Calculated properties

glassy InGaZnO4, O atom (of a hydroxyl; neighbours Ga at 1.88 Å (which has 4 O), Zn at 2.06 Å (5 O); H at 0.992 Å; 0.99 Å from the defect) at interstitial H (charge +1; as a hydroxyl; nearest metals Zn at 2.3 Å, Ga at 2.4 Å, Zn at 2.8 Å, In at 3.0 Å and Ga at 3.1 Å)
functional: r2SCAN ΔSCF
remark: a learned potential made the glass; the structure isn't a minimum in HSE06; includes a lasting rearrangement of the glass; without the cell's charged background, about 0.2 eV higher per unit of positive charge
O 1s XPS binding energy shift vs. the mean over O atoms in the defect-free film: 1.68 eV